Computed values

We ran r2SCAN on cubic Ni7GeSi16 in Fm-3m, #225 and found that its elastic shear modulus is 36 GPa and its E-modulus is 100 GPa. We ran r2SCAN on monoclinic BiAsO4 in C2/c, #15 and found that its calculated band gap E_g is 1.1 eV. We ran PET-MAD, on structures that it relaxed and DFT didn't on the (001) surface plane of orthorhombic TiTa3B4 in Pmm2, #25 (remark: on the Ti side of (001), O next to Ti, H to B and Ti) and found that its dissociative adsorption energy of H2O with fragments on neighboring sites, relaxed and evaluated with a machine-learned potential is -2.24 eV. When trigonal PbCu2SiS4 in P3221, #154 is calculated with r²SCAN+rVV10, the atomic volume is 20 Å^3/atom. When an interstitial nitrogen atom (N(i)) in orthorhombic Cu2MgSiS4 in Pmn21, #31 is calculated with r²SCAN, against HSE06's band edges, the acceptor ionization energy is 1.45 eV and the deepest defect transition level, from the nearer of the VBM and CBM is 1.45 eV. When monoclinic HfNb5C6 in C2/m, #12 is calculated with PBEsol, the incompressibility is 309 GPa. When the (110) surface plane of tetragonal Zn2GaPN4 in I-4, #82 is calculated with r2SCAN, the surface energy σ is 2.8 J/m². When double perovskite Ca2MnReO6 in P21/c, #14 is calculated with r²SCAN (on a learned potential's structures, which DFT didn't relax again where its forces were small, with any size correction from that potential's own relaxations), the lowest energy barrier for long-range migration of interstitial Cu is 0.459 eV. We ran r²SCAN+rVV10 on the (11-1) surface plane of grumiplucite (Bi2HgS4) and found that its surface energy σ is 0.5 J/m². We ran r²SCAN+rVV10 on Ba2SbH in P4/nmm and found that its incompressibility is 33 GPa. When Li4SrCu2 in Cmmm is calculated with r2SCAN, the D_calc is 2.79 g cm⁻³, the decomposition energy (negative if stable) is 47 meV per atom, the cohesive energy is 2.25 eV/atom and the total DOS at the Fermi energy is 0.38 per eV per atom. When monoclinic BaRh2Bi2 in P21/m, #11 is calculated with r²SCAN+rVV10, the net spin moment is 0.0 Bohr magnetons per atom.